First-principles data

compound, symmetry, method, result
Y6PtCu2, Immm, DFT (r2SCAN), Y 4d partial density of states at the Fermi level per eV per Y atom 0.92; Pt 5d partial density of states at the Fermi level per eV per Pt atom 0.18; Cu 3d partial density of states at the Fermi level per eV per Cu atom 0.085
BaSbF7, P21/c, DFT (r2SCAN), minimum antimony–fluorine bond distance d_min 1.88 angstrom; minimum barium–fluorine bond distance d_min 2.43 angstrom
Li4DyTm3S8, R-3m, DFT (r2SCAN), Dy 5d orbital occupancy per atom 1.9; Tm 5d orbital occupancy per atom 1.8; S 3p orbital occupancy per atom 4.9; occupied S 3p band centre relative to the VBM -1.84 eV
K5H3F2, C2/m, DFT (r2SCAN), Vzz at the F nucleus -0.168 ×10²¹ V/m²; fluorine electric field gradient (EFG) asymmetry parameter 0.78